[r2SCAN+rVV10] a shorted capacitor of wurtzite Ga0.67Sc0.33N (0001) between N-ended NbN(111) electrodes, 8 cation planes thick, ordered alloy with zigzag chains of the rarer cation, rock-salt NbN strained to fit the film, abrupt single-domain model, at the interface that the polarization points toward (remark: not checked against measurements; the electrode is strained by up to 6.2%; an electrode reconstructed): number of contacts per unit area between film Ga and electrode N atoms = 7.0 per nm², minimum d(Ga–N) across the interface (film Ga, electrode N) = 1.97 Å, average Ga(film)–N(electrode) bond length = 1.97 Å, number of contacts per unit area between film Sc and electrode N atoms = 3.5 per nm², minimum d(Sc–N) across the interface (film Sc, electrode N) = 2.10 Å, average Sc(film)–N(electrode) bond length = 2.10 Å
[r2SCAN-D4//ωB97X-D3(BJ)] electron-attachment-induced cleavage of vapor-phase SnH2(OH2) into neutral SnH(OH2) and the atomic hydrogen anion (remark: not checked against measurements): thermochemical threshold at 0 K = 2.00 eV
[r2SCAN on HSE06 geometries] InGaZnO4 (IGZO) (P2/m), cobalt incorporated on the gallium sublattice (Co(Ga)), Ga and Zn ordered in rows, charge 0, spin 2, about Cs symmetry, nucleus: O with 1 Co at 1.98 Å and 3 In at 2.20 to 2.22 Å, 1.98 Å from the atom with the most spin: ¹⁷O quadrupolar coupling constant CQ = -0.70 MHz, net unpaired spin inside the atomic Voronoi polyhedron = 0.123 electrons
[r2SCAN+rVV10] clean W(110), N atom (bonded to 4 W of the surface) of reacted NO (split into N (on W) and O (on W)), coverage 0.88 per nm² (remark: other products may be lower): shortest N–W bond length to the surface = 1.95 Å, longest N–W bond length to the surface = 2.63 Å, vertical distance above the highest heavy atom of the adsorbate-free surface = 1.1 Å
[r2SCAN+rVV10] tetragonal (P42/nmc) ZrO2 with N on 3.12% of the anion sites and H on 3.12% of the anion sites, stress-free, Zr32O60N2H2 cell (remark: this method missed its lab check): mean static relative permittivity at constant strain = 45.1, minimum principal value of the static relative permittivity tensor at fixed strain = 19.7, middle eigenvalue of the static dielectric tensor at fixed strain = 57.2, largest eigenvalue of the static dielectric tensor at fixed strain = 58.5
[ωB97M(2)//PBE0-D3(BJ)] gas-phase reaction SnH3(NEtMe) → SnH2 + HNEtMe (remark: not checked against measurements): ΔH(298 K) of reaction = 68.7 kJ mol⁻¹
[DD-PBE0] interstitial O in amorphous In-Ga-Zn oxide (In:Ga:Zn = 2:1:2), at a site where it rests at charge 0 as a peroxide ion, with O bonded to Ga at 1.93 Å, In at 2.32 Å, In at 2.50 Å, and O bonded to Ga at 1.99 Å, Zn at 2.05 Å (remark: a learned potential made the glass; not checked against measurements, and a related check on crystals missed; a single hole may be bound too weakly; one site in one model; includes a lasting rearrangement of the glass): U_eff = -0.87 eV
[r2SCAN-D4//ωB97X-D3(BJ)] dissociative (e,2e) reaction of gas-phase ZrF2Cl leading to neutral ZrFCl and the F⁺ ion (remark: not checked against measurements): thermochemical threshold at 0 K = 24.41 eV